DFT results

The etch step H(g) → H (on its neighbour Ge), with the surface's Ge-Ge parted (the first reaction of H• near the Ge-Ge back bond of (*Ge)2GeCl2; once the site has reacted with 1 Cl2) on Cl-terminated Ge(100)-(2×1), one Cl per dimer atom (periodic surface cell, 1.28 nm² in area) was studied in r2SCAN+rVV10 (remark: includes the strain of a crowded layer), where its length of the new Ge-H bond in the product equals 1.55 Å. Within r2SCAN+rVV10, the etch step (*Ge)2GeF2 + H(g) → (*Ge)GeHF2 + *Ge• (H• breaking the Ge-Ge back bond; once the site has reacted with 1 F2) on Si0.5Ge0.5(100)-(2×1), with one F on each dimer atom (1.22 nm² cell) (remark: its electronic state is in doubt; one random arrangement of the alloy) is found to have a length of the new Ge-H bond in the product of 1.52 Å.